bixbyite scandia, interstitial Pt (Ptᵢ) diffusion, q = +2 / HSE / migration barrier in all three dimensions: 1.28 eV
pentafluorophenylsilver (Cmcm), O-on-F substitution, 8g (0.24, 0.4, 0.25), in the defect's most favourable growth limit / r2SCAN+rVV10 with HSE06 band edges / formation energy with the Fermi level at midgap: 0.67 eV
Ga2AlTe3 (C2/m) / r2SCAN+rVV10 / nearest-neighbour spacing d(Ga–Ga): 2.43 Å / nearest-neighbour Ga–Al distance: 2.47 Å / nearest-neighbour Al–Te distance: 2.63 Å / nearest-neighbour Ga–Te distance: 2.67 Å
TiNbSn (Cmcm), (001) surface, terminated by TiNbSn over TiNbSn / r²SCAN / surface energy per unit area: 1.77 J/m²
lithium metaarsenate (C2/c), (100) surface, terminated by a half-occupied layer of Li over O, from the bulk band edges / HSE / ionization energy: 7.72 eV
orthorhombic perovskite BTO, Cl-on-O substitution, crystallographic site 4e, x/a = 0.5, y/b = 0.24, z/c = 0.27 / r2SCAN with HSE06 band edges (remark: further charges may be stable; By its imaginary polar vibration the perfect crystal would distort at 0 K, and these numbers are for the undistorted form) / no. of unpaired electrons for defect charge +1: 0.00 / no. of unpaired electrons for defect charge 0: 1
RbPrTe₄ (P4/nbm), (001) surface, terminated by a half-occupied layer of Rb over 2 Te, from the bulk band edges / HSE (remark: The ionisation energy lies outside the usual range, so it may be wrong; 4f levels left out) / electron affinity (EA): 0.93 eV
indium phosphide, C–Mg complex (C(P)–Mg(In)) / r²SCAN / binding energy (positive if bound) for C(P)⁻ + Mg(In)⁻ -> (C(P)–Mg(In))²⁻: -0.40 eV
ZrSnGe₂O₇ (C2), (100) surface, terminated by O over a half-occupied layer of O, Ge, a half-occupied layer of O and ZrSnO / r²SCAN / surface energy per unit area: 0.94 J/m²
Ba₂BiIr₃O₁₂ (C2/m), (201̄) surface, terminated by Ba over O / r²SCAN / workfunction: 4.65 eV
hexagonal lanthana (P3̄m1), Si-on-La substitution / PBE0 / metastable (+/0) thermodynamic transition level above the valence band edge: 5.15 eV / metastable (0/-) thermodynamic transition level above the valence band edge: 4.94 eV
rock-salt scandium monoselenide, (110) surface, terminated by a half-occupied layer of ScSe over ScSe / r²SCAN / isotropic part of the surface stress tensor (positive for tension): 1.1 N/m
HgCdSe₂ (I4̄2d), (101) surface, terminated by a half-occupied layer of Se over Hg, Se and Cd, from the bulk band edges / HSE / ionization energy: 6.23 eV
barium indium niobate (Fm3̄m), neutral O vacancy, oxygen-rich environment / r²SCAN / formation energy before relaxation: 6.04 eV / change in total magnetization: 0.0 μB
yttrium orthovanadate (I4₁/amd), (101) surface, terminated by Y over 2 O, from the bulk band edges / r²SCAN / electron affinity (EA): 2.68 eV
orthorhombic silicon diphosphide (Pbam), O-on-P substitution, 4g site at (0.17, 0.3, 0) / r2SCAN+rVV10 with HSE06 band edges / ZPL for capture of a valence-band hole (initial charge state 0): 1.01 eV / relaxation energy for hole capture in charge state 0: 0.48 eV / average vibrational quantum for hole capture by a center of charge 0: 26 meV / HR factor S, lower limit (h⁺ capture, charge state 0): 18.4 / classical activation energy for non-radiative capture of a hole by the defect with charge 0: 0.15 eV / peak photon energy emitted if hole capture by the 0 charge state is radiative: 0.53 eV
Tl₄Nb₂S₁₁ (P1̄), (001) surface, terminated by S over Tl / r2SCAN+rVV10 / surface energy per unit area: 0.28 J/m²
GaAlSb₂ (R3m), Ga vacancy, growth conditions giving the lowest defect formation energy / r2SCAN+rVV10 with HSE06 band edges / formation energy with the Fermi level at midgap: 2.01 eV
barium arsenate (R3̄m), K-on-Ba substitution, crystallographic site 6c, frac. coords. [0, 0, 0.21] / r2SCAN with HSE06 band edges (remark: further charges may be stable) / (0/-) thermodynamic transition level above the valence band edge: 1.34 eV / (0/-) thermodynamic transition level below the conduction band edge: 4.94 eV
Y₃CuSiS₇ (P6₃), Mg-on-Y substitution / HSE (remark: further charges may be stable) / (+/0) thermodynamic transition level above the valence band edge: 0.03 eV / (+/0) thermodynamic transition level below the conduction band edge: 2.72 eV / (0/-) thermodynamic transition level above the valence band edge: 0.46 eV / (0/-) thermodynamic transition level below the conduction band edge: 2.29 eV
bixbyite indium(III) oxide, native O interstitial / PBE0 / (2+/+) thermodynamic transition level above the valence band edge: 1.03 eV / (+/0) thermodynamic transition level above the valence band edge: 1.41 eV / (0/2-) thermodynamic transition level above the valence band edge: 2.85 eV
Y₃Ni₄B₄C₃ (I4/mmm), neutral B vacancy, Wyckoff position 4e at (0, 0, 0.14), B-rich limit / r²SCAN / formation energy before relaxation: 3.15 eV
FeTa₂S₆ (Cm) / r2SCAN+rVV10 / energy per unit area required to peel a layer from the bulk: 22.0 meV/Å^2 / energy cost per atom of exfoliating a layer: 66 meV/atom / IE (monolayer): 6.17 eV
UOSe (P4/nmm), (001) surface, ending in Se over U / r²SCAN / displacement of surface selenium atoms away from the middle of the slab: 0.08 Å
Mg₂Si₂AsP₃ (C2), P vacancy, crystallographic site 4c, frac. coords. [0.25, 0.26, 0.71] / DD-RSH-CAM / (3+/2+) thermodynamic transition level above the valence band edge: 0.40 eV / (3+/2+) thermodynamic transition level below the conduction band edge: 1.70 eV / (2+/+) thermodynamic transition level above the valence band edge: 0.40 eV / (2+/+) thermodynamic transition level below the conduction band edge: 1.69 eV / (+/0) thermodynamic transition level above the valence band edge: 1.14 eV / (+/0) thermodynamic transition level below the conduction band edge: 0.95 eV
Ag2Cd3P10 (R3m), Si on P's site, site 3a at 0 0 0.53 / HSE (remark: further charges may be stable) / (0/-) thermodynamic transition level above the valence band edge: 0.52 eV / (0/-) thermodynamic transition level below the conduction band edge: 1.00 eV
strontium thioaluminate (Fddd), F-on-S substitution, 32h position, fractional coordinates 0.01, 0.35, 0.5 / r2SCAN with HSE06 band edges / ZPL for capture of a valence-band hole (initial charge state -1): 3.24 eV / relaxation energy for hole capture in charge state -1: 1.52 eV / average vibrational quantum for hole capture by a center of charge -1: 34 meV / HR factor S, lower limit (h⁺ capture, charge state -1): 44.3 / classical activation energy for non-radiative capture of a hole by the defect with charge -1: 0.48 eV / peak photon energy emitted if hole capture by the -1 charge state is radiative: 1.71 eV
lithium orthoniobate (P2/c), F-on-O substitution, 4g (0.26, 0.14, 0.02), in the defect's most favourable growth limit / r2SCAN with HSE06 band edges / E_form at the VBM (q = +1): -3.05 eV / E_form at the VBM (q = 0): 1.03 eV / E_form at the VBM (q = -1): 5.43 eV
AgCuCdSiS₄ (I4̄), (103) surface, terminated by Ag over S, from the bulk band edges / r²SCAN / electron affinity (EA): 4.17 eV
tetragonal SiS2 (I-42d), Ti on Si's site / r2SCAN with HSE06 band edges / (+/0) thermodynamic transition level above the valence band edge: 0.06 eV / (+/0) thermodynamic transition level below the conduction band edge: 4.15 eV / (0/-) thermodynamic transition level above the valence band edge: 2.85 eV / (0/-) thermodynamic transition level below the conduction band edge: 1.36 eV
zinc telluride, Al–Al complex (Al(Zn)–Al(Zn)) / HSE / binding energy (positive if bound) for Al(Zn)⁺ + Al(Zn)⁺ -> (Al(Zn)–Al(Zn))²⁺: -0.34 eV / binding energy (positive if bound) for Al(Zn)⁺ + Al(Zn)⁺ + 2 e⁻ -> (Al(Zn)–Al(Zn))⁰: 0.66 eV
yttrium(III) telluride (R3̄m), Sm-on-Y substitution, growth conditions giving the lowest defect formation energy / r2SCAN+rVV10 with HSE06 band edges / E_form at the VBM (q = 0): 0.45 eV